Simulation summary

Task: estimate the PBEsol result for scandium niobate [#65] ([100] axis strained by +1.6%, remaining dimensions unchanged).
Answer: average electron effective mass 0.80 mₑ

Task: estimate the HSE06 result for CaPdO3 [P63/mmc] (at 8 GPa).
Answer: average electron effective mass 0.81 mₑ